Calculated properties

At the PBEsol level, 87R-carborundum (R3m) ((11-20) plane strained biaxially by -1.2%) shows an elastic strain energy of 5.154 meV atom⁻¹ and a direction-averaged in-plane stress σip (positive for tension) of -6.747 GPa.
According to r2SCAN, dibismuth triselenide (Bi2Se3) (P31c) ((10-10) plane strained biaxially by +2%) has an elastic strain energy of 2.928 meV atom⁻¹ and a direction-averaged in-plane stress σip (positive for tension) of 0.746 GPa.
At the PET-OMAD-S+D3(BJ) (machine-learned potential) level, C12H12N2Te2 (P-1) (+3% uniaxial strain along [001]) shows an elastic strain energy of 0.266 meV atom⁻¹ and a stress along the uniaxial loading direction (positive for tension) of 0.243 GPa.
According to EAM (force field), A15 Mo3Al (Pm-3n) (-1% strain applied along the [111] axis) has an elastic strain energy of 1.165 meV atom⁻¹ and a stress along the uniaxial loading direction (positive for tension) of -2.250 GPa.
According to PET-OMat-S (machine-learned potential), HfZr3O8 (I-42m) (ε_biax = +1.5% in the (100) plane, all other strains zero) has an elastic strain energy of 6.194 meV atom⁻¹ and a direction-averaged in-plane stress σip (positive for tension) of 5.494 GPa.
According to SevenNet-l3i5+D3(BJ) (machine-learned potential), anticotunnite dilithium oxide ((100) plane strained biaxially by +1.5%) has an elastic strain energy of 1.832 meV atom⁻¹ and a direction-averaged in-plane stress σip (positive for tension) of 2.593 GPa.
According to PET-MAD-S 1.6 (machine-learned potential), In6WO12 (R-3) ((11-20) plane strained biaxially by -0.75%) has an elastic strain energy of 1.176 meV atom⁻¹ and a direction-averaged in-plane stress σip (positive for tension) of -2.005 GPa.
At the Stillinger-Weber (force field) level, Cd2Zn4STe2Se3 (Cm) ((001) plane strained biaxially by -2%) shows an elastic strain energy of 8.902 meV atom⁻¹ and a direction-averaged in-plane stress σip (positive for tension) of -2.846 GPa.
At the r2SCAN level, Sr4Zr3O10 (I4/mmm) (-1% strain applied along the [110] axis) shows an elastic strain energy of 0.993 meV atom⁻¹ and a stress along the uniaxial loading direction (positive for tension) of -1.995 GPa.
According to Stillinger-Weber (force field), 4H-zinc monosulfide ((11-20) plane strained biaxially by -0.5%) has an elastic strain energy of 0.303 meV atom⁻¹ and a direction-averaged in-plane stress σip (positive for tension) of -0.497 GPa.
At the GFN1-xTB (tight binding) level, zinc-blende InP (F-43m) (+2.25% shear strain between [001] and [110]) shows an elastic strain energy of 1.391 meV atom⁻¹ and a shear stress component of 0.754 GPa.
At the rigid-ion Morse (force field) level, post-perovskite diiron trioxide (Cmcm) (ε_biax = +2.4% in the (010) plane, all other strains zero) shows an elastic strain energy of 17.63 meV atom⁻¹ and a direction-averaged in-plane stress σip (positive for tension) of 12.46 GPa.
According to PBEsol, Mg2ZrPbO6 (R3) ((0001) plane strained biaxially by +2%) has an elastic strain energy of 8.299 meV atom⁻¹ and a direction-averaged in-plane stress σip (positive for tension) of 5.807 GPa.
According to PET-OMat-S (machine-learned potential), MnCu3Fe6Al6 (C2) (+1% biaxial strain in the (010) plane) has an elastic strain energy of 2.266 meV atom⁻¹ and a direction-averaged in-plane stress σip (positive for tension) of 2.911 GPa.
At the PET-OMat-S (machine-learned potential) level, TiCo2Al2 (R3m) (-3% strain applied along the [0001] axis) shows an elastic strain energy of 6.935 meV atom⁻¹ and a stress along the uniaxial loading direction (positive for tension) of -5.511 GPa.
At the PET-OMAD-S (machine-learned potential) level, BaAs3 (C2/m) (-2% uniaxial strain along [001]) shows an elastic strain energy of 1.705 meV atom⁻¹ and a stress along the uniaxial loading direction (positive for tension) of -1.020 GPa.
At the r2SCAN level, Si2CP4 (Aea2) (applied [010]–[100] shear of +3.6%) shows an elastic strain energy of 0.527 meV atom⁻¹ and a shear stress component of 0.223 GPa.
At the PET-OMAD-S (machine-learned potential) level, In5N2Sb3 (Imm2) (-0.8% strain applied along the [010] axis) shows an elastic strain energy of 0.330 meV atom⁻¹ and a stress along the uniaxial loading direction (positive for tension) of -0.549 GPa.
At the PET-OMAD-S (machine-learned potential) level, Cr3WB4 (Pc) (-1.2% biaxial strain in the (001) plane) shows an elastic strain energy of 4.772 meV atom⁻¹ and a direction-averaged in-plane stress σip (positive for tension) of -7.367 GPa.
At the PBEsol level, Zr8Co2N (C2/m) (-2.4% strain applied along the [010] axis) shows an elastic strain energy of 5.251 meV atom⁻¹ and a stress along the uniaxial loading direction (positive for tension) of -3.933 GPa.
At the CHGNet 0.3.0 (machine-learned potential) level, D023 MnPd3 ((100) plane strained biaxially by +1%) shows an elastic strain energy of 0.588 meV atom⁻¹ and a direction-averaged in-plane stress σip (positive for tension) of 0.481 GPa.
According to PBEsol, Ag2HgGeSOTe2 (P1) ((001) plane strained biaxially by -1%) has an elastic strain energy of 0.708 meV atom⁻¹ and a direction-averaged in-plane stress σip (positive for tension) of -0.431 GPa.
According to PET-OMat-S (machine-learned potential), Ga6PAs5 (Cm) (-2% biaxial strain in the (010) plane) has an elastic strain energy of 7.826 meV atom⁻¹ and a direction-averaged in-plane stress σip (positive for tension) of -2.768 GPa.
According to rev-vdW-DF2, Hf3NbO8 (P-4m2) ((001) plane strained biaxially by -1.5%) has an elastic strain energy of 9.014 meV atom⁻¹ and a direction-averaged in-plane stress σip (positive for tension) of -9.237 GPa.
At the GFN1-xTB (tight binding) level, Pb4SnSe3Te2 (R3m) ((11-20) plane strained biaxially by +1.5%) shows an elastic strain energy of 5.812 meV atom⁻¹ and a direction-averaged in-plane stress σip (positive for tension) of 2.054 GPa.
At the PBEsol level, LiLa2NbO6 (P2_1/c) (ε_biax = +2.4% in the (001) plane, all other strains zero) shows an elastic strain energy of 9.796 meV atom⁻¹ and a direction-averaged in-plane stress σip (positive for tension) of 5.000 GPa.
At the MACE-MPA-0 (machine-learned potential) level, Ag2ZnSiS4 (Pc) (+1% uniaxial strain along [001]) shows an elastic strain energy of 0.313 meV atom⁻¹ and a stress along the uniaxial loading direction (positive for tension) of 0.475 GPa.
According to MACE-MPA-0 (machine-learned potential), Ag12NiIn3 (P4/mmm) (-2.4% uniaxial strain along [001]) has an elastic strain energy of 0.831 meV atom⁻¹ and a stress along the uniaxial loading direction (positive for tension) of -0.561 GPa.
According to PET-OMat-S (machine-learned potential), rhombohedral lanthanum cobaltate ((0001) plane strained biaxially by +0.5%) has an elastic strain energy of 0.349 meV atom⁻¹ and a direction-averaged in-plane stress σip (positive for tension) of 0.947 GPa.
According to PET-OMat-S (machine-learned potential), ZrPd5Ga (P4/mmm) (+2% axial strain along [001] at fixed cross-section) has an elastic strain energy of 4.016 meV atom⁻¹ and a stress along the uniaxial loading direction (positive for tension) of 3.776 GPa.
According to SevenNet-l3i5 (machine-learned potential), Mn3N (P6_322) ((10-10) plane strained biaxially by +1.6%) has an elastic strain energy of 5.057 meV atom⁻¹ and a direction-averaged in-plane stress σip (positive for tension) of 4.766 GPa.
According to PBEsol, chalcopyrite-type zinc tin antimonide (+1.6% strain applied along the [110] axis) has an elastic strain energy of 1.555 meV atom⁻¹ and a stress along the uniaxial loading direction (positive for tension) of 1.015 GPa.